Computed values

TaN (space group P-6m2), unsupported 3.03-nm-thick nanosheet with (0001) faces, made, 21 atomic layers, both faces Ta-terminated, 300 K, current along [1-100]
functional: RPBE on rescaled r2SCAN geometries
remark: not checked against measurements; functionals differ widely on its moments
G_ball/W (ΔEF = -0.2 eV): 12.6 G₀/nm
G_ball/W (ΔEF = -0.1 eV): 11.3 G₀/nm
G_ball/W (ΔEF = +0.1 eV): 7.94 G₀/nm
G_ball/W (ΔEF = +0.2 eV): 6.74 G₀/nm

MoP (space group P-6m2), unsupported 0.65-nm-thick nanosheet with (11-20) faces, made, 4 atomic layers, with 5.6 H atoms/nm² adsorbed in an ordered layer on the top face, 300 K, current along [1-100]
functional: RPBE on rescaled r2SCAN geometries
remark: not checked against measurements; functionals differ widely on its moments
ballistic conductance per unit width G/W: 2.94 G₀/nm
ballistic conductance per unit cross-sectional area: 0.350 ×10¹⁵ S/m²
ratio of ballistic conductance per cross-sectional area to that of the bulk: 0.586
CRTA conductivity divided by the bulk value at identical τ: 0.216
percentage of ballistic conductance carried by majority-spin electrons: 49 %
G_bal/G_bal,clean along the same crystal direction: 0.967